Calculated properties

Task: estimate the HSE06 on r2SCAN geometries result for a Zn atom (bonded to 4 O at 1.89 to 2.05 Å) (the higher in coupling of 2 such) in amorphous InGaZnO4 of low density (4.75 g/cm³) (defect-free, quenched sample 5) (remark: such values missed their lab check; a learned potential made the glass).
Answer: C_Q(⁶⁷Zn) 23.9 MHz